| formula | space group | case | experiment | method | remark | result |
|---|---|---|---|---|---|---|
| AgIn3As2Te2 | P-4m2 | sheared by +0.75% between the [001] and [100] axes | - | r²SCAN | doubtful: the gap is so narrow that the bands may be crossed or inverted | calculated minimum direct band gap 0.028 eV |
| SrLaFeSnO6 | Pc | - | - | GGA-PBEsol | not the ground state; doubtful | hole eff. mass (directional harmonic avg.) 1.238 m0 |
| xenon | Fm-3m | - | Xe (solid, Fm-3m): band gap = 9.28 eV (exciton absorption spectrum) | r2SCAN+rVV10 | - | calculated band gap 6.83 eV |
| GaSnBi | I4mm | biaxially strained by +1% in the (100) plane | - | mBEEF | - | electronic density of states near the Fermi level (within about 0.2 eV) 0.495 states/eV per atom; avg. Fermi velocity vF 11.12 10⁵ m/s |
| Zr2HfS2Se4 | P3m1 | - | - | rev-vdW-DF2 | - | calculated minimum direct band gap 0.883 eV |
| Mg2SeTe | Pmn2_1 | ordering with Pm symmetry, 50% of pairs unlike | - | HSE06 | - | mean atomic volume 29.7 Å³ per atom |
| Pd6Au5In | P2/m | cell parameters taken from Pd6Au5Ag | - | r²SCAN | - | electronic density of states near the Fermi level (within about 0.4 eV) 0.505 states/eV per atom; shear modulus (VRH average) 37.34 GPa; modulus of elasticity (Hill average) 104.6 GPa; polycrystalline Poisson's ratio ν (Hill average) 0.400; longitudinal acoustic velocity (polycrystalline average) 3.880 km s⁻¹; polycrystalline transverse sound velocity 1.582 km s⁻¹ |
| TaAgGa2 | P4/mmm | - | - | MS2 | - | formation energy from the elements -0.10 eV per atom |
| TiNi3Ge2 | P6_3/mmc | -2.4% uniaxial strain parallel to [0001] | - | TM | - | calculated band gap 0.00 eV |
| Ti3Al2Cu | P-3m1 | - | - | r²SCAN | - | calculated band gap 0.00 eV |
| CuAl2-type AgIn2 | - | +1.5% uniaxial strain parallel to [110] | - | GGA-PBEsol | doubtful: the k-mesh, or the interpolation on it, may be too coarse | strain energy Es 0.132 meV/atom; σ (uniaxial, tension positive) 0.291 GPa |
| Ga2SeS | Cm | - | - | DSH | doubtful: the step to a band edge, which was taken from another method's bands, may not hold here | calculated band gap 2.20 eV |